Simulation summary

LDA gives the (010) surface of TiMoSi2 (P21/m) (5.9 Å film) a near-Fermi-level density of states (DOS, window half-width ≈ 0.2 eV) of 0.791 states/eV per atom. PBE gives a sheet of WNbS$_4$ (#8) (2 layers) a near-Fermi-level density of states (DOS, window half-width ≈ 0.2 eV) of 0.452 states/eV per atom. r2SCAN predicts that the (110) surface plane of CuAuTi$_2$ (#99) (4.5 Å film) has a near-Fermi-level density of states (DOS, window half-width ≈ 0.2 eV) of 1.022 states/eV per atom. PBE predicts that the (11$\bar{2}$0) surface plane of GaInLi$_3$ (#160) (6.8 Å film) has a near-Fermi-level density of states (DOS, window half-width ≈ 0.2 eV) of 0.434 states/eV per atom. rev-vdW-DF2 predicts that a (11-20) film of WHfC (about 8 Å thick) has a near-Fermi-level density of states (DOS, window half-width ≈ 0.2 eV) of 0.711 states/eV per atom. PBEsol gives the (110) surface plane of CuAu$_3$ (#123) (6.1 Å film) a near-Fermi-level density of states (DOS, window half-width ≈ 0.2 eV) of 0.358 states/eV per atom. r2SCAN gives IrLaP (#109) a near-Fermi-level density of states (DOS, window half-width ≈ 0.2 eV) of 0.583 states/eV per atom. PBE predicts that the (010) surface plane of TiSi (#65) (16.8 Å film) has a near-Fermi-level density of states (DOS, window half-width ≈ 0.2 eV) of 0.668 states/eV per atom. PBEsol gives the (11-20) surface of NbSiC2 (R3m) (9.6 Å film) a near-Fermi-level density of states (DOS, window half-width ≈ 0.2 eV) of 0.322 states/eV per atom. PBEsol gives the (100) surface plane of NiPdGe (#31) (7.8 Å film) a near-Fermi-level density of states (DOS, window half-width ≈ 0.2 eV) of 0.618 states/eV per atom. PBE predicts that the (11-20) surface of AlCu (R-3m) (8.3 Å film) (remark: doubtful) has a near-Fermi-level density of states (DOS, window half-width ≈ 0.2 eV) of 0.484 states/eV per atom. r2SCAN predicts that the (11$\bar{2}$0) surface plane of PtSeTe (#156) (9.8 Å film) has a near-Fermi-level density of states (DOS, window half-width ≈ 0.2 eV) of 0.257 states/eV per atom. r2SCAN gives Ni$_2$CoSi$_6$ (#139) a near-Fermi-level density of states (DOS, window half-width ≈ 0.2 eV) of 0.126 states/eV per atom. PBE gives bcc Au a near-Fermi-level density of states (DOS, window half-width ≈ 0.2 eV) of 0.278 states/eV per atom and an avg. Fermi velocity v$_F$ of 14.18 10⁵ m/s. PBE gives the (100) surface plane of Ga$_3$SbS$_4$ (#139) (8.2 Å film) (remark: doubtful) a near-Fermi-level density of states (DOS, window half-width ≈ 0.2 eV) of 0.395 states/eV per atom. PBE+D3 gives CuAgCeGe$_2$ (#119) a near-Fermi-level density of states (DOS, window half-width ≈ 0.2 eV) of 0.239 states/eV per atom, a spin polarization near the Fermi level of -1.08 % and a max. atomic spin moment m$_s$ of 1.027 μB. PBEsol predicts that the (10-11) surface of GeSb2Te4 (R-3m) (7.3 Å film) has a near-Fermi-level density of states (DOS, window half-width ≈ 0.2 eV) of 0.660 states/eV per atom. PBEsol gives Al$_4$Ti (#12) a near-Fermi-level density of states (DOS, window half-width ≈ 0.2 eV) of 0.499 states/eV per atom. PBEsol gives a (11-20) film of Ta$_2$C (about 8 Å thick, with Nb for the outermost Ta) a near-Fermi-level density of states (DOS, window half-width ≈ 0.2 eV) of 0.807 states/eV per atom. r2SCAN predicts that the (010) surface plane of WVSi$_4$ (#65) (3.9 Å film) has a near-Fermi-level density of states (DOS, window half-width ≈ 0.2 eV) of 1.120 states/eV per atom. PBE predicts that the (11$\bar{2}$0) surface plane of MoWN$_2$ (#156) (4.3 Å film) has a near-Fermi-level density of states (DOS, window half-width ≈ 0.2 eV) of 0.470 states/eV per atom. WC predicts that the (010) surface of Ni2GeSi (P21/m) (6.9 Å film) has a near-Fermi-level density of states (DOS, window half-width ≈ 0.2 eV) of 0.446 states/eV per atom. PBE predicts that the (100) surface plane of MnBaGe (#129) (7.9 Å film) (remark: doubtful: this method may have relaxed the cell to another structure than the given one) has a near-Fermi-level density of states (DOS, window half-width ≈ 0.2 eV) of 0.618 states/eV per atom, a spin polarization near the Fermi level of 6.44 % and a max. atomic spin moment m$_s$ of 2.624 μB. PBEsol gives the (11-20) surface of PtCuGaAs (P3m1) (5.7 Å film) a near-Fermi-level density of states (DOS, window half-width ≈ 0.2 eV) of 0.322 states/eV per atom.